Computed values

With harmonic transition-state theory on RPBE//rev-vdW-DF2, we obtain for the reaction C2H6* → 2 CH3* on Co/Si-terminated CoSi2(110) (remark: the reactant is unbound in this method, so this means little) a log10 of the forward rate constant in s⁻¹ at 200 °C of -17.6, a log10 of the forward rate constant in s⁻¹ at 300 °C of -12.6 and a log10 of the forward rate constant in s⁻¹ at 400 °C of -9.0. Calculations on Ni in place of one Si atom in the top plane of the Ni/Si-terminated NiSi(111) surface (axes b < a < c, Ni relaxes off the site) with BEEF-vdW on rescaled rev-vdW-DF2 geometries (remark: the same calculation in rev-vdW-DF2 missed its lab check on pure metals; a host atom moved far off its site) yield an energy of substituting an atom from ferromagnetic solid nickel for silicon, with the removed atom going to solid silicon of 0.53 eV and a ΔE_seg (this site minus the equivalent site at 4.9 Å depth) of -0.73 eV. Calculations on (tert-butylimido)tris(dimethylamido)tantalum adsorbed on a full inhibitor layer of (dimethylamino)trimethylsilane (bound by SiMe3(NMe2) → SiC5H14N* + ½ H2; 1.9 per nm²), less one molecule per cell, on bare ruthenium(0001) (1.57 nm² cell, gas at 10 Pa) with transition-state theory on rev-vdW-DF2//r²SCAN+rVV10 (remark: not checked against measurements; with estimated vibrations) yield a log10 θeq of the intact molecule at 250 °C, neglecting reactions of -1.9. With ωB97M-V without VV10//ωB97X-D3(BJ), we obtain for gaseous HfCpH3 (name: (cyclopentadienyl)trihydridohafnium) (remark: not checked against measurements) a static isotropic electronic polarizability α_iso of 14.3 Å3. With r²SCAN+rVV10, we obtain for polar orthorhombic Hf0.5Zr0.5O2 (space group 29) with cation-site Sc at 12.5% and compensating O vacancies on 3.12% of the O sublattice ((001) film at 0% biaxial strain, one quasi-random Hf14Zr14Sc4O62 cell) (remark: not checked against measurements) a lattice parameter a of 5.216 Å, a lattice constant b of 5.044 Å and a lattice constant c of 5.084 Å. With LDA on r²SCAN+rVV10 geometries, we obtain for a freestanding (001)-oriented HfO2 thin film 4 cation layers thick, cut from the ferroelectric orthorhombic Pca2_1 phase (polar axis c, 1×2 cell, with 1 × (O²⁻ added on the positive face and O²⁻ taken off on the negative face) per 52 Å² cell, faces named by its polarization as cut) (remark: not checked against measurements; the film left that phase as it relaxed, and what it became depends on the search; rough, as the bare film leaves this phase) a per-pair energy of adding charges to the surfaces of the bare film (negative means energetically favourable) of -0.705 eV. Calculations on the abstraction of one CH3CH(CH2)CH3 ligand from Al(CH3CH(CH2)CH3)3Cl* by Rh(PF3)2* to yield Al(CH3CH(CH2)CH3)2Cl* and Rh(CH3CH(CH2)CH3)(PF3)2* on Al/Rh-terminated RhAl(110) with harmonic transition-state theory on rev-vdW-DF2 (remark: this method missed its lab check on barriers) yield a 200 °C forward rate constant per site at unit coverages, log10(k/s⁻¹) of 0.6, a 300 °C forward rate constant per site at unit coverages, log10(k/s⁻¹) of 2.7 and a 400 °C forward rate constant per site at unit coverages, log10(k/s⁻¹) of 4.2. With transition-state theory on RPBE//r²SCAN+rVV10, we obtain for the reaction AsH3(g) → AsH2* + H* (dissociative adsorption) at two atoms of one trimer (bare As and bare As) on clean GaAs(111)B(2×2) slab (1.66 nm² cell) (remark: r2SCAN+rVV10 missed its lab check on barriers) a log10 r (r in s⁻¹ per free site), from the gas phase at 1 Torr and 400 °C of -13.4, a log10 r (r in s⁻¹ per free site), from the gas phase at 1 Torr and 550 °C of -10.3 and a log10 r (r in s⁻¹ per free site), from the gas phase at 1 Torr and 700 °C of -8.2. With DFT (r2SCAN), we obtain for H interstitial near the o-Hf0.5Zr0.5O2(100)/a-SiO2 interface (2.7 Å into the amorphous SiO2 from interface 2, bonded to 1 O at charge +1, bonded to 1 Si + 1 Zr at charge -1) (remark: one site in one model; one charge is only metastable; its depth differs with its charge; the same calculation in HSE06 missed its lab check) an E(+1/0) − Ev, orthorhombic Hf0.5Zr0.5O2 of 5.86 eV. With LC-ωPBE-D3(BJ)/SMD//B3LYP-D4, we obtain for the aqueous oxidation of the Ge-Si bond of GeH(GeH3)2-SiH3 (a cluster model of SiGe) by peracetic acid (3 further explicit waters, etchant at 1 mol/L, one-step oxidation) (remark: this method missed its lab check) a G_rel of the reactant complex (RC) at 25 °C, with the infinitely separated reactants set to zero of 16.8 kJ mol⁻¹, a Gibbs energy of the transition state relative to the separated reactants (Ge-O forms, Si-O forms, Ge-Si breaks, O-O breaks and 4 H transfers, 25 °C) of 126.0 kJ/mol and a ΔGPC relative to isolated reactants (T = 25 °C) of -393.8 kJ mol⁻¹. With rev-vdW-DF2, we obtain for an ordered monolayer of the aminosilane C15H35NOSi (O-H* + R-SiMe2(NMe2) → O-SiMe2R* + HNMe2, R = 11-hydroxyundecyl) on α-SiO2(0001) (quartz) bearing 9.7 geminal Si-OH groups per nm² (1.95 molecules per nm², 2 per cell) (remark: this kind of calculation missed its lab check; such changes were mostly too negative) a coating-induced vacuum level shift without band bending of -0.69 eV. With HSE06 ΔSCF on r²SCAN+rVV10 geometries, we obtain for an Al atom (bonded to H and 2 C, and to 3 Si of the surface) of intact adsorbed AlHMe2 on bare Si(100), with buckled dimers (p(2×2)) (coverage 0.85 per nm²) (remark: not checked against measurements; at best metastable, as a reacted form is lower; less sure, as electrons probably drifted into a level that the hole pulls down) a core-level Al 2p3/2 binding-energy shift (relative to Al bonded to H and 2 C in gaseous AlHMe2) of -0.01 eV. Calculations on the reaction SiBrI* → SiBr* + I* on Si-terminated C49-TiSi2(021) (axes a < c < b) with RPBE//rev-vdW-DF2 (remark: not checked against measurements) yield a ΔE of reaction with adsorbates at infinite separation of -0.98 eV. With DFT (LDA), we obtain for Mg-Ta co-doped wurtzite AlN with 25% Mg and 12.5% Ta on the cation sites ((0001) film at +3% biaxial strain, one quasi-random Al30Mg12Ta6N48 cell, uniform polarization reversal through the layered hexagonal structure) (remark: the same calculation in r2SCAN+rVV10 missed its lab check; real films switch at far lower fields) an intrinsic switching field from the maximum slope of the energy path, forward of 3.0 MV/cm and an Ec,int from the path's maximum slope, backward direction of 2.3 MV/cm. With ωB97M-V//ωB97X-D3(BJ), we obtain for the gas-phase dissociative electron attachment e⁻ + InCl(NMe2)2 → In(NMe2)2 + Cl⁻ (remark: not checked against measurements) a thermochemical reaction threshold ΔE(0 K) of 0.50 eV. With transition-state theory on r²SCAN+rVV10, we obtain for the reaction Si-O + H2O → Si-OH + H-O of one molecule with one Si-O bond in a-MgSiO3 (at one 1.71 Å bond picked for a low product, with the attacked Si bonded to 4 O, and the leaving O to 2 Si and 1 Mg at angles of 112° and 112° to the bond) (remark: not checked against measurements; a learned potential made the glass; other bonds change too; may be several orders of magnitude too high; the search is unsure in glasses with a metal; counted from a lower form of the glass; no tunnelling or back reaction) a log₁₀ of the pseudo-first-order rate constant per bond in s⁻¹, in equilibrium with gas at 1 bar and 25 °C of -28.5. Calculations on an O atom (bonded to 2 Ga and 2 Zn; to 2 Ga and 1 Zn without the defect; 2.56 Å from the defect) at an O vacancy holding one H (charge -1; as H on metal; the missing O was bonded to 1 In and 2 Ga; nearest metals Ga at 1.7 Å, Ga at 1.8 Å, In at 2.5 Å, Ga at 3.4 Å and Zn at 3.4 Å) in amorphous InGaZnO4 (cooled at 270 K/ps) with HSE06 on r²SCAN geometries (remark: such values missed their lab check; a learned potential made the glass; metals trap two of the electrons, and in HSE06 such forms are almost never as stable as charge +1; includes a lasting rearrangement of the glass) yield a ¹⁷O C_Q of 3.51 MHz. With optB88-vdW//rev-vdW-DF2, we obtain for the reaction Rh(acac)3* + O* → Rh(CH3C(O)CHC(CH2)O)(acac)2* + OH* on Rh(111) precovered with 5.1 O per nm² (1.57 nm² cell, acac: acetylacetonate) (remark: the same calculation in rev-vdW-DF2 missed its lab check on clean surfaces' barriers) an Ea relative to separately adsorbed reactants of 1.30 eV. Calculations on an In atom (neighbours O at 2.04, 2.10, 2.15, 2.16 and 2.20 Å; nearest metal Ga at 3.01 Å; 3.77 Å from the defect) at an O vacancy (charge +1; the missing O was bonded to 1 Ga and 3 Zn; nearest metals Zn at 1.8 Å, Zn at 1.8 Å, Zn at 2.1 Å, Ga at 2.7 Å and In at 3.5 Å) in amorphous InGaZnO_x (In/Ga/Zn molar ratio 1/2/1) with LAK on r²SCAN geometries (remark: not checked against measurements; a learned potential made the glass; it may ionize in a larger cell; the isotropic part lacks core polarization; this form is never the stable one in HSE06) yield a ¹¹⁵In Fermi contact hyperfine coupling of 85.0 MHz, a principal hyperfine parameter Aii of ¹¹⁵In (smallest in magnitude) of 84.0 MHz, a ¹¹⁵In HFCC (intermediate-magnitude principal component) of 84.0 MHz and a ¹¹⁵In HFCC (largest-magnitude principal component) of 86.0 MHz. With optB88-vdW//rev-vdW-DF2, we obtain for the reaction CH3CHCH2* → CH3CHCH* + H* on W(110) (remark: the same calculation in rev-vdW-DF2 missed its lab check) a forward activation barrier from the adsorbed reactant of 0.31 eV and a transition-state energy relative to the gas-phase reactant of -1.37 eV. Calculations on Si–Ge oxidation by HO2⁻(aq) in SiGe modeled as the Si(GeH3)F2-GeH3 cluster (3 further explicit waters, etchant at 1 mol/L, multistep oxidation) with PBE0-D3(BJ)/SMD//B3LYP-D4 (remark: this method missed its lab check) yield a G_rel of the reactant complex (RC) at 25 °C, with the infinitely separated reactants set to zero of 27.7 kJ mol⁻¹, a ΔG(INT) vs. separated reactants (adduct, 25 °C) of -37.4 kJ mol⁻¹, a G_rel of TS2 (Ge–O formation, Si–Ge and O–O scission, H-transfer, 25 °C, zero at isolated reactants) of -23.3 kJ mol⁻¹ and a ΔGPC relative to isolated reactants (T = 25 °C) of -487.4 kJ mol⁻¹. Calculations on the gas-phase dissociative electron attachment e⁻ + BiF3 → BiF2⁻ + F with CCSD(T)//ωB97X-D3(BJ) (remark: not checked against measurements; a ground state's spin is unsure) yield a thermochemical reaction threshold ΔE(0 K) of 2.72 eV. Calculations on the elementary step H2O* + Br* → HBr* + OH* on Mo(111) with RPBE//rev-vdW-DF2 (remark: the saddle is mainly another motion than the bond's breaking) yield an Ea relative to separately adsorbed reactants of 1.56 eV. Calculations on the reaction AsH3(g) + H* → AsH2* + H2(g) (exchange with a surface group; the molecule's H atom bonds to the surface group's H atom, and the rest of the molecule stays on the surface) at a surface P atom on H-capped InP(001)-2×2 (one H on each dimer, 1.39 nm² cell) with ωB97M-V//r²SCAN+rVV10 (remark: not checked against measurements) yield a ΔE_ads before reaction (negative if bound) of -0.41 eV, a reaction energy ΔE, separated reactants → separated products of 0.55 eV, a reaction energy to the adsorbed product state, referenced to the separated reactants, before desorption of 0.45 eV and an E_des (product) of 0.11 eV.